r2SCAN+rVV10 gives the reaction Hf(NEtMe)4 → C12H31HfN4* + H* (by C-H scission; Hf(NEtMe)4 = tetrakis(ethylmethylamido)hafnium) at a full inhibitor layer of bis(dimethylamino)dimethylsilane (bound by SiMe2(NMe2)2 → SiC6H17N2* + ½ H2; 1.9 per nm²), less one molecule per cell, on clean (0001) facet of Ru (surface cell area 1.57 nm²) a d(C–H) of the reacting pair at the TS of 1.77 Å, a d(H–Ru) of the reacting pair at the TS of 1.87 Å and a d(C–Ru) of the reacting pair at the TS of 3.12 Å.